crystal  system  theory  remark  result
the aqueous equilibrium [Cd(C2H7NO)(H2O)4]²⁺ + H2O ⇌ [Cd(C2H7NO)(OH)(H2O)4]⁺ + H⁺  ligand, in any protonation state: ethanolamine  PBE0-D3(BJ)/SMD//B3LYP-D4 with no outer waters and a literature proton hydration energy  the same calculation in ωB97M-V/SMD missed its lab check; the method's mean absolute error on like measurements is 4.1 log units  pKa value at 25 °C 12.7
wurtzite AlN with Mg on 16.7% of the cation sites and Sn on 16.7% of the cation sites  stress-free, one quasi-random Al32Mg8Sn8N48 cell, uniform polarization reversal through the layered hexagonal structure  r2SCAN+rVV10  this method missed its lab check; real films switch at far lower fields  intrinsic coercive field from the maximum slope of the switching path, forward 27.2 MV/cm; intrinsic coercive field from the maximum slope of the switching path, backward 26.1 MV/cm
one zirconium atom on free-standing monolayer 1H-TaS₂ with oxygen in place of one sulfur of the upper face  at its adsorption site for approach from above  rev-vdW-DF2  the same calculation in r2SCAN+rVV10 missed its lab check  out-of-plane position relative to the sheet centre plane 2.30 angstrom
Al(CH₃)₂Br* → Al(CH₃)₂* + Br* on D0₂₃-ZrAl₃(110), Al-terminated  -  RPBE//rev-vdW-DF2  this method puts whole depositions too far uphill  ΔE of reaction with adsorbates at infinite separation -0.12 eV